First-principles data

We ran GGA-PBEsol on the (001) facet of LiMgN (Pnma, no. 62) (5.0-Å-thick slab) and found that its average nearest-neighbour interatomic distance is 1.967 Å, its vertical distance between the film's topmost and bottommost nuclei is 4.222 Å and its minimum nearest-neighbour distance is 1.846 Å. We ran GGA-PBEsol on the (10-10) surface of hcp Al (P63/mmc) (19.7 Å film) and found that its average nearest-neighbour interatomic distance is 2.815 Å, its vertical distance between the film's topmost and bottommost nuclei is 17.78 Å and its minimum nearest-neighbour distance is 2.792 Å. We ran GGA-PBEsol on a sheet of Ta3Te5S and found that its average nearest-neighbour interatomic distance is 2.628 Å, its separation of the outermost nuclei along the surface normal is 3.724 Å, its a-axis length is 6.170 Å, its mean nearest-neighbour (NN) distance of sulfur for a coordination number of 3 is 2.440 Å and its mean nearest-neighbour (NN) distance of tellurium for a coordination number of 3 is 2.784 Å. When the (110) facet of cubic BN (6.4-Å-thick slab) is calculated with GGA-PBEsol, the average nearest-neighbour interatomic distance is 1.506 Å, the vertical distance between the film's topmost and bottommost nuclei is 5.103 Å and the minimum nearest-neighbour distance is 1.454 Å. We ran GGA-PBE on the (0001) facet of Mo₂Nb (P3̄m1, no. 164) (5.6-Å-thick slab) and found that its average nearest-neighbour interatomic distance is 2.544 Å, its vertical distance between the film's topmost and bottommost nuclei is 4.065 Å and its minimum nearest-neighbour distance is 2.475 Å. When a 2D sheet of 4Hb-Se₂Ta (2 monolayers) is calculated with PBE+D3(BJ), the average nearest-neighbour interatomic distance is 2.596 Å, the separation of the outermost nuclei along the surface normal is 9.491 Å and the average interlayer spacing is 6.139 Å. When the (100) surface of SrCuNiAs2 (I-4m2) (6.2 Å film) is calculated with GGA-PBEsol, the average nearest-neighbour interatomic distance is 2.495 Å, the vertical distance between the film's topmost and bottommost nuclei is 4.510 Å and the minimum nearest-neighbour distance is 2.297 Å. We ran DFT-LDA on the (100) facet of Ga₃LaPd (I4̄m2, no. 119) (6.3-Å-thick slab) and found that its average nearest-neighbour interatomic distance is 2.604 Å, its vertical distance between the film's topmost and bottommost nuclei is 4.873 Å and its minimum nearest-neighbour distance is 2.408 Å. When the (112̄0) facet of BrCs₄P (R3̄m, no. 166) (12.5-Å-thick slab) is calculated with GGA-PBE, the average nearest-neighbour interatomic distance is 3.462 Å, the vertical distance between the film's topmost and bottommost nuclei is 9.774 Å and the minimum nearest-neighbour distance is 3.278 Å. When the (010) facet of AgCu₃Pt₂ (Amm2, no. 38) (7.4-Å-thick slab) is calculated with GGA-PBEsol, the average nearest-neighbour interatomic distance is 2.582 Å, the vertical distance between the film's topmost and bottommost nuclei is 5.872 Å and the minimum nearest-neighbour distance is 2.526 Å. We ran GGA-PBE on the (010) facet of GeO₄Sn (P2₁2₁2, no. 18) (10.2-Å-thick slab) and found that its average nearest-neighbour interatomic distance is 1.883 Å, its vertical distance between the film's topmost and bottommost nuclei is 9.774 Å and its minimum nearest-neighbour distance is 1.759 Å. We ran GGA-PBEsol on a (101)-oriented slab of CoSn₂ (approximately 8 Å thick, with Bi on the outermost Sn sites) and found that its average nearest-neighbour interatomic distance is 2.597 Å, its separation of the outermost nuclei along the surface normal is 7.038 Å and its nearest-neighbor distance between a substituted site and the rest of the film is 2.733 Å.